DFT results

SiO₂ on the {0001} faces of 4H-SiC, C atom (bonded to 3 Si at 1.78 to 1.79 Å; 1.9 Å from the defect's centre; 6.4 Å into the 4H-SiC from the interface at the Si face (0001) of 4H-SiC) at a Si vacancy (charge -2; 5.8 Å into the 4H-SiC from the interface at the Si face (0001) of 4H-SiC) in a stack by HSE (remark: one small model of the interface) => q_IAO(C) in the ground state -1.19 e